Calculated properties

When Fe6Ni8AlGa (#65) is calculated with PBEsol, the mixing enthalpy with respect to I4/mmm Fe3Ni4Ga and I4/mmm Fe3Ni4Al is 0.658 meV per atom, the Poisson's ratio from the Hill-averaged bulk and shear moduli is 0.303, the speed of sound (longitudinal, polycrystalline) is 6.140 km/s, the polycrystalline shear wave velocity is 3.266 km/s and the Debye temperature from elastic wave velocities is 488.9 K.